With MACE-MPA-0 (machine-learned potential), we obtain for PbTiGeO5 (C2/c) (remark: without LO-TO splitting) a top optical phonon of 786 cm⁻¹. Calculations on CsRbNiC2 (P-6m2) (on the lattice of CsRbPtC2) with PBEsol yield a calculated band gap of 0.86 eV. With rSCAN, we obtain for Ba4CdO5 (I4/m) (remark: doubtful) a hole mass (harmonic mean over directions) of 1.281 m_e. Calculations on orthorhombic CdCa2O3 (Immm) (on the lattice of Ca2MgO3) with PBEsol yield a bulk modulus of 176 GPa. Calculations on hexagonal tantalum phosphide (P-62m) with LDA yield a density of states within about 0.2 eV of the Fermi level of 0.409 states/eV per atom. With HSE06, we obtain for alpha-nickel molybdate (+2.4% biaxial strain in the (100) plane, other dimensions held) a mean distance to the nearest neighbour of 1.835 Å, a shortest distance from Ni to its first shell of neighbours of 2.053 Å and a longest distance from Ni to its first shell of neighbours of 2.143 Å. With r²SCAN+D3(BJ), we obtain for trigonal ordered Ga0.75Al0.25Te0.25Se0.75 (P3m1) (at 4 GPa) a hole mass (harmonic mean over directions) of 0.270 m_e. Calculations on monoclinic Ga5NPAs3 (Cm) (at 8 GPa) with HSE06 yield a calculated band gap of 0.98 eV. With RPA@PBEsol, we obtain for Sc2CrAg (P4/mmm) (remark: doubtful: it includes the strain energy of another functional's geometry) an energy of formation of 0.01 eV per atom. With r²SCAN, we obtain for monoclinic SnCdPb6Se8 (P2/m) an energy of formation of -0.63 eV per atom. Calculations on tetragonal Ga3Zn (P4/mmm) (+1.5% uniaxial strain along [110]) with r²SCAN yield a calculated band gap of 0.00 eV. With HSE06, we obtain for Nb3VO8F4 (Pmm2) a calculated band gap of 3.19 eV. Calculations on Hf4Ru5Zn (P4/mmm) with vdW-DF3-opt1 yield a density of states within about 0.2 eV of the Fermi level of 0.344 states/eV per atom. With r²SCAN, we obtain for Sn3Bi (I-42d) a volume of 29.2 Å³ per atom. With HSE06, we obtain for Mn2HfTeO8 (Cmmm) (spins alternating (001) planes) a calculated band gap of 2.70 eV. With PBEsol, we obtain for orthorhombic ordered In0.875Al0.125As (Pmmm) a density of 6.710 g/cm³, a mean distance to the nearest neighbour of 2.776 Å, a lattice constant a of 3.875 Å, a lattice constant b of 5.642 Å, a lattice constant c of 16.18 Å and a mean distance from the As site to its 8 nearest neighbours of 3.067 Å.